r2SCAN gives GaNiTa (space group F-43m) (remark: without LO-TO splitting) a top zone-centre optical mode of 274 cm^-1.